We ran HSE06 on O on N's site next to Zr on Al's site in wurtzite AlN (P63mc) (charge +1, spin 1/2, about Cs symmetry, nucleus: N with 4 Al at 1.90 to 2.00 Å and 1 Zr at 2.69 Å, 2.69 Å from the atom with the most spin) and found that its net p-electron spin within the atom's projector augmented-wave sphere is 0.003 electrons.
We ran HSE06 on r2SCAN geometries (VASP) on interstitial Li at the I2 stacking fault on (0001) in CdSe (P63mc) (charge +1, relative to its lowest site in the bulk on the polar fault's lower-energy side) (remark: not checked against measurements; uncertain by about 0.01 eV from the potential step across the fault) and found that its site energy at 1.3 Å from the fault center toward the anion face, next to 4 Se is -0.178 eV.
We ran HSE06 on In on Hf's site next to interstitial H in monoclinic HfO2 (P21/c) (charge -1, spin 1/2, about C1 symmetry, nucleus: O with 4 Hf at 2.12 to 2.28 Å, 2.14 Å from the atom with the most spin) (remark: this charge is never the stable one) and found that its ¹⁷O A-tensor eigenvalue of smallest magnitude is 3.28 MHz, its principal component of A(¹⁷O) with the second-largest magnitude is 4.87 MHz, its ¹⁷O A-tensor eigenvalue of largest magnitude is -16.8 MHz and its core-polarization contribution to the ¹⁷O isotropic hyperfine coupling constant is 3.91 MHz.
We ran r²SCAN on an In atom (with a share of the trapped electrons; neighbours O at 2.15, 2.22, 2.30, 2.41 and 2.50 Å; nearest metal Ga at 2.80 Å; 1.76 Å from the defect) at an O vacancy holding one H (charge -1; as H on metal; the missing O was bonded to 1 In, 1 Ga and 1 Zn; nearest metals Ga at 1.5 Å, In at 1.8 Å, Zn at 2.1 Å, In at 3.6 Å and In at 3.6 Å) in amorphous In-Ga-Zn-O (In:Ga:Zn = 2:1:1) (remark: such values missed their lab check, which had only other elements; a learned potential made the glass; it may ionize in a larger cell; metals trap two of the electrons, and in HSE06 such forms are almost never as stable as charge +1) and found that its ¹¹⁵In NMR quadrupolar coupling parameter C_Q is 204 MHz and its quadrupolar asymmetry parameter ηQ is 0.31.